Compound; Space group; System; Functional; Mean of the two principal surface stresses (tension positive) [N/m]
(110) tetragonal Ti4NbBi4 surface; I4/m; Bi-terminated, with Ti beneath; r2SCAN meta-GGA; -0.3